Simulation summary

Task: estimate the PBE+D3(BJ) result for rhombohedral ordered In₀.₅Ga₀.₅S (R3m, no. 160).
Answer: lowest optical phonon at the zone centre (negative if imaginary) 55.60 cm⁻¹

Task: estimate the MACE-MPA-0 (machine-learned potential) result for tetragonal CrTi₃ZrN₅ (I4mm, no. 107).
Answer: lowest optical phonon at the zone centre (negative if imaginary) 99.09 cm⁻¹

Q: What does optB88-vdW give for trigonal GaIn₂AsSb₂ (P3m1, no. 156)?
A: The lowest optical phonon at the zone centre (negative if imaginary) is 31.05 cm⁻¹.

Task: estimate the LDA result for rutile hafnium dioxide.
Answer: lowest optical phonon at the zone centre (negative if imaginary) 97.70 cm⁻¹, mean electronic relative permittivity 4.757, long-wavelength refractive index (mean over directions) 2.181 and birefringence (extraordinary less ordinary index) 0.133
As measured, HfO2 (phase not stated) has an electronic permittivity of 4 (refractive index squared) and a refractive index of 2.08 (at 600 nm, 298 K).

Q: What does PET-OMat-S (machine-learned potential) give for tetragonal Hg₄CBr₄ (I4/mmm, no. 139)?
A: The lowest optical phonon at the zone centre (negative if imaginary) is -205.2 cm⁻¹.

Q: What does Stillinger-Weber (force field) give for rhombohedral ordered ZnS₀.₅Te₀.₅ (R3m, no. 160) (under uniaxial strain of +2.25% in the [0001] direction, other dimensions fixed)?
A: The lowest optical phonon at the zone centre (negative if imaginary) is 84.63 cm⁻¹.

Task: estimate the PET-OMat-S (machine-learned potential) result for trigonal Al₂GaPt₂ (P3m1, no. 156).
Answer: lowest optical phonon at the zone centre (negative if imaginary) 95.12 cm⁻¹

Q: What does MACE-MPA-0 (machine-learned potential) give for Zr3Ti4N7 (R3m)?
A: The lowest optical phonon at the zone centre (negative if imaginary) is 79.56 cm⁻¹.

Q: What does GGA-PBEsol give for HT-lithium cobaltate (-1% (11-20) biaxial strain)?
A: The lowest optical phonon at the zone centre (negative if imaginary) is 253.3 cm⁻¹.

Q: What does GGA-PBEsol give for tetragonal ordered RbCaAs₀.₅Sb₀.₅ (P4mm, no. 99) (+0.5% (001) biaxial strain)?
A: The lowest optical phonon at the zone centre (negative if imaginary) is 40.59 cm⁻¹.

Q: What does SevenNet-l3i5 (machine-learned potential) give for tetragonal RbO₃ (rubidium ozonide) (I4/mcm, no. 140)?
A: The lowest optical phonon at the zone centre (negative if imaginary) is 40.14 cm⁻¹.

Task: estimate the CHGNet 0.3.0+D3(BJ) (machine-learned potential) result for orthorhombic ScHO₂ (Cmc2₁, no. 36) (P = 4 GPa).
Answer: lowest optical phonon at the zone centre (negative if imaginary) 137.5 cm⁻¹

Q: What does SevenNet-0 (machine-learned potential) give for rhombohedral ordered In₀.₅Ga₀.₅AlO₃ (R3, no. 146)?
A: The lowest optical phonon at the zone centre (negative if imaginary) is 153.8 cm⁻¹.

Task: estimate the PET-OMAD-S (machine-learned potential) result for rock-salt scandium mononitride ([001]–[110] shear strain: +0.75%).
Answer: lowest optical phonon at the zone centre (negative if imaginary) 338.2 cm⁻¹

Q: What does GGA-PBEsol give for ThO2 (Fm-3m) (+3.6% shear strain between [001] and [110])?
A: The lowest optical phonon at the zone centre (negative if imaginary) is 268.5 cm⁻¹.

Q: What does Stillinger-Weber (force field) give for trigonal ordered HgSe₀.₇₅Te₀.₂₅ (P3m1, no. 156)?
A: The lowest optical phonon at the zone centre (negative if imaginary) is 28.94 cm⁻¹.

Task: estimate the PET-MAD-S 1.6 (machine-learned potential) result for L10 ZnPd (P4/mmm, no. 123).
Answer: lowest optical phonon at the zone centre (negative if imaginary) 178.3 cm⁻¹

Task: estimate the revTPSS result for AlN (P63/mmc).
Answer: lowest optical phonon at the zone centre (negative if imaginary) 192.6 cm⁻¹

Q: What does PET-OMat-S (machine-learned potential) give for hexagonal ordered Hf₀.₅Zr₀.₅N (P-6m2, no. 187)?
A: The lowest optical phonon at the zone centre (negative if imaginary) is 119.5 cm⁻¹.

Q: What does MACE-MPA-0 (machine-learned potential) give for orthorhombic Ga (gallium) (Cmce, no. 64)?
A: The lowest optical phonon at the zone centre (negative if imaginary) is 61.50 cm⁻¹.

Task: estimate the MACE-MPA-0 (machine-learned potential) result for NbV2Si6 (C222).
Answer: lowest optical phonon at the zone centre (negative if imaginary) 178.8 cm⁻¹

Task: estimate the MACE-MPA-0 (machine-learned potential) result for W3Ti2Si4 (C2/m).
Answer: lowest optical phonon at the zone centre (negative if imaginary) 74.43 cm⁻¹

Q: What does PET-OMAD-S (machine-learned potential) give for LaAgO2 (R-3m)?
A: The lowest optical phonon at the zone centre (negative if imaginary) is 82.83 cm⁻¹.

Q: What does r²SCAN give for A15 Mo3Os (Pm-3n)?
A: The lowest optical phonon at the zone centre (negative if imaginary) is 88.43 cm⁻¹.